Computed values

Calculations on tetrakis(ethylmethylamido)hafnium adsorbed on AlN(0001), with NH2 on three in four of the top Al atoms and NH3 on the rest (1.00 nm² cell) with HSE06-D3(BJ)//r2SCAN+rVV10 (remark: not checked against measurements; crowded by its periodic images; the polar slab has an unscreened field) yield a molecular adsorption energy (negative if bound) of -1.04 eV.
With CCSD(T)//PBE0-D3(BJ), we obtain for the gas-phase reaction Al(C2H5)2(MeCp) → AlH(C2H5)(MeCp) + C2H4 (remark: the same calculation in ωB97M-V missed its lab check) a reaction enthalpy at 298 K of 109.0 kJ/mol.
With CCSD(T)//ωB97X-D3(BJ), we obtain for the gas-phase ion-pair formation e⁻ + TaHCl3 → TaCl3⁺ + H⁻ + e⁻ (remark: not checked against measurements) a thermochemical threshold energy at 0 K of 9.66 eV.
With rev-vdW-DF2, we obtain for the reaction CH3CNCH3* → CH3NCCH2* + H* on Al/Sc-terminated Al3Sc(111) (remark: not checked against measurements) a reaction energy (each species adsorbed separately) of 0.04 eV.
Calculations on the reaction O-H* + Ge2H6 → O-GeH3* + GeH4 on dried a-SiO<sub>2</sub> with strained, exposed Si sites and 1.4 free OH/nm² (surface cell area 1.45 nm², p = 10 Pa) with transition-state theory on r2SCAN+rVV10 (remark: this method missed its lab check on sticking probabilities; one patch of a glass that a learned potential made; the slab has a lower form; with estimated vibrations) yield a log10 of the net rate per site in s⁻¹, ignoring competing reactions (150 °C) of -21.2, a log10 of the net rate per site in s⁻¹, ignoring competing reactions (250 °C) of -17.3, a log10 of the net rate per site in s⁻¹, ignoring competing reactions (350 °C) of -14.6 and a log10 of the net rate per site in s⁻¹, ignoring competing reactions (450 °C) of -12.7.
Calculations on CH3N(C)CH2 adsorbed on Rh(111) with rev-vdW-DF2 yield a shortest bond from adsorbate C to surface Rh of 1.94 Å, a shortest bond from adsorbate N to surface Rh of 2.21 Å, a longest C-N bond length within the adsorbate of 1.48 Å and a C-H bond length within the adsorbate of 1.10 Å.
Calculations on an O atom (bonded to 2 In and 2 Zn; 3.26 Å from the defect) at an O vacancy holding one H (charge +1; as H on metal; the missing O was bonded to 2 In and 2 Zn; nearest metals In at 2.0 Å, Zn at 2.2 Å, In at 2.3 Å, Zn at 2.6 Å and In at 3.4 Å) in amorphous In-Ga-Zn oxide (In:Ga:Zn = 4:2:3) with HSE06 on r2SCAN geometries (remark: such values missed their lab check; a learned potential made the glass; the sign means little, as η is near 1) yield a quadrupole coupling C_Q of ¹⁷O of 0.80 MHz.
Calculations on gallium-doped ZrO<sub>2</sub> in the polar Pca2_1 phase, Ga on 6.25% of cation sites with compensating V_O on 1.56% of O sites (zero stress, one Zr<sub>30</sub>Ga<sub>2</sub>O<sub>63</sub> SQS supercell, best unconstrained minimum-energy path found for switching 32 f.u.) with LDA (remark: not checked against measurements) yield a switching barrier of 26.4 meV per formula unit.
With a collision-limit estimate on ωB97M-V//PBE0-D3(BJ), we obtain for the gas-phase reaction Ag(hfac)(SMe2) → Ag(hfac) + Me2S (hfac: hexafluoroacetylacetonato) (remark: not checked against measurements) a log10 of an upper bound on the high-pressure rate constant in s⁻¹ (200 °C) of 6.0, a log10 of an upper bound on the high-pressure rate constant in s⁻¹ (300 °C) of 8.2 and a log10 of an upper bound on the high-pressure rate constant in s⁻¹ (400 °C) of 9.7.
With r2SCAN on r2SCAN+rVV10 geometries, we obtain for the reaction Si-O + HF → Si-F + H-O of one molecule with one Si-O bond in fluorosilicate glass (SiOF) with 7 atomic percent fluorine (model composition Si<sub>36</sub>F<sub>8</sub>O<sub>68</sub>) (for a single 1.62 Å bond selected for its low transition-state energy, attacked Si coordinated by 1 F and 3 O, leaving O by 2 Si, Si–O–Si angle 122°) (remark: not checked against measurements; the glass is a bond-switching model) an energy of the molecule beside the bond before it reacts (relative to the free gas and the empty glass) of -0.29 eV.
With harmonic transition-state theory on optB88-vdW//rev-vdW-DF2, we obtain for CH<sub>3</sub>NCH(a) → CH<sub>3</sub>NC(a) + H(a) on IrAl(110)-Al/Ir (remark: the same calculation in rev-vdW-DF2 missed its lab check on barriers) a log10 of the forward rate constant in s⁻¹ (200 °C) of 2.4, a log10 of the forward rate constant in s⁻¹ (300 °C) of 4.3, a log10 of the forward rate constant in s⁻¹ (400 °C) of 5.7 and a log10 of the backward rate constant in s⁻¹ (300 °C, per site at unit coverages) of -1.1.
Calculations on the complex formed by a substitutional silver atom and interstitial hydrogen (Ag<sub>Si</sub>–H<sub>i</sub>) in c-elemental silicon (total magnetization (μB): 1 for q = +1, 2 for q = 0) with DD-r2SCAN (remark: the spin is unsure; such values missed their lab check) yield a relaxation energy (charge +1, from the geometry of charge 0) of 0.10 eV, a Huang Rhys factor (charge +1, from the geometry of charge 0) of 6.8, an effective phonon energy (charge +1, along the +1/0 configuration coordinate) of 14 meV, a relaxation energy (charge 0, from the geometry of charge +1) of 0.10 eV, a Huang Rhys factor (charge 0, from the geometry of charge +1) of 7.2 and an effective phonon energy (charge 0, along the +1/0 configuration coordinate) of 15 meV.
With CCSD(T)//ωB97X-D3(BJ), we obtain for gaseous CClBr2 (name: dibromochloromethyl radical) (remark: not checked against measurements) a vertical ionization energy of 8.22 eV, a vertical electron affinity of 0.97 eV, an adiabatic electron affinity of 2.29 eV and an anion vertical detachment energy of 3.25 eV.
Calculations on near-interfacial V_O in an amorphous HfO<sub>2</sub>/InGaZnO<sub>4</sub> bilayer, both layers amorphous (a-HfO<sub>2</sub> side, 1.8 Å from interface 2, site with 3 Hf nearest neighbors, Fermi level at the valence band maximum of a-InGaZnO<sub>4</sub>, O<sub>2</sub> molecule reference) with r2SCAN (remark: one site in one model; the defect moves or rebonds away from this site; not converged with the cell's size; a lower structure may be missing; not checked against measurements) yield a formation energy (charge +2) of -1.47 eV.
Calculations on tantalum substituting for copper (TaCu) in cuprite (red copper oxide) (using elemental reference phases for the atomic chemical potentials) with rev-vdW-DF2 with HSE06 band edges (remark: not checked against measurements) yield a formation energy with Fermi level in mid gap of 0.54 eV and a most stable charge with Fermi level in mid gap of 0.00 e.
Calculations on a freestanding anatase (I41/amd) TiO<sub>2</sub> (112) slab with 6 cation layers (29 Å² surface cell, 3 H<sub>2</sub>O added to each of the top and bottom faces) with r2SCAN+rVV10 (remark: not checked against measurements) yield a mean bond length in cation layer 1 (counted from the surface, mean of both faces) of 1.926 Å, a mean bond length in cation layer 2 (counted from the surface, mean of both faces) of 1.943 Å and a mean bond length in cation layer 3 (counted from the surface, mean of both faces) of 1.945 Å.
Calculations on aniline adsorbed on amorphous Si<sub>3</sub>N<sub>4</sub> slab terminated by F (4.3 per nm²) and NH (4.3 per nm²) (surface cell area 1.16 nm², p = 10 Pa) with transition-state theory on HSE06-D3(BJ)//r2SCAN+rVV10 (remark: not checked against measurements; one patch of a glass that a learned potential made; the slab has a lower form) yield a log10 of the equilibrium fractional coverage by the intact molecule, ignoring reactions (250 °C) of -5.5.
Calculations on magnesium- and zirconium-codoped wurtzite AlN, with 8.33% and 8.33% of cation sites occupied, respectively ((0001) growth plane, +2% biaxial strain, disorder represented by a single quasi-random Al<sub>40</sub>Mg<sub>4</sub>Zr<sub>4</sub>N<sub>48</sub> supercell) with PBEsol (remark: not checked against measurements) yield a static permittivity perpendicular to c (at fixed strain) of 9.48 and a static permittivity along c (at fixed strain) of 12.93.
With PBE0-D3(BJ)//ωB97X-D3(BJ), we obtain for the pre-reactive complex for the silylation reaction CuCl + SiH<sub>4</sub> → Cu(SiH<sub>3</sub>) + HCl in the gas phase (multiplicity = 1) (remark: not checked against measurements) an enthalpy at 298 K relative to the separated reactants of -95.1 kJ/mol.
With rev-vdW-DF2, we obtain for the reaction Ru(Me-amd)* → Ru(CH3NC(CH3)NCH2)* + H* on Ru(10-15) (Me-amd: N,N'-dimethylacetamidinate) a C-H distance in the transition state (breaking bond) of 1.51 Å, a magnitude of the transition state's imaginary frequency (rigid slab) of 936 cm-1, a net Bader charge on the adsorbate in the transition state of -0.22 e and a zero-point correction to the forward barrier of -0.15 eV.
With ωB97M-V//r2SCAN+rVV10, we obtain for the etch reaction 1/2 Al2O3(s) + 3 HCl(g) + pyridine(g) → AlCl3(py)(g) + 1.5 H2O(g) (py = pyridine) of Al<sub>2</sub>O<sub>3</sub> (bulk) in R-3c (remark: only r2SCAN+rVV10 has a lab check's verdict) an overall reaction energy per atom removed of -0.21 eV.
With transition-state theory with Eckart tunneling on PBE0-D3(BJ)//ωB97X-D3(BJ), we obtain for the gas-phase reaction Ru(EtCp)(dmpd) + C6H5OH → Ru(OC6H5)(EtCp) + Hdmpd (second reactant: a molecular model of a phenolic hydroxyl; surface modeled: an oxidised carbon mask, or a resist; Hdmpd: 2,4-dimethyl-1,3-pentadiene, dmpd: 2,4-dimethylpentadienyl) (remark: not checked against measurements; part of the path wasn't followed, so the barrier may be higher) a log10 of the rate constant in cm³ molecule⁻¹ s⁻¹ (100 °C, high-pressure limit) of -28.0, a log10 of the rate constant in cm³ molecule⁻¹ s⁻¹ (200 °C, high-pressure limit) of -23.8, a log10 of the rate constant in cm³ molecule⁻¹ s⁻¹ (300 °C, high-pressure limit) of -22.0 and a log10 of the rate constant in cm³ molecule⁻¹ s⁻¹ (400 °C, high-pressure limit) of -21.1.
With PBE0-D3(BJ)//ωB97X-D3(BJ), we obtain for H⁻ production by DEA to gas-phase YH<sub>3</sub> with YH<sub>2</sub> as the neutral fragment (remark: not checked against measurements) a thermochemical threshold energy at 0 K of 2.31 eV.
Calculations on Cu on In's site in bixbyite In2O3 in Ia-3 (on the In site with 6 O neighbours at a mean 2.18 Å, net spin 3 μB at charge +1 and 2 μB at charge 0) with HISS (remark: the spin is unsure; such values missed their lab check) yield an emission width at 0 K (electron capture at charge +1) of 0.47 eV.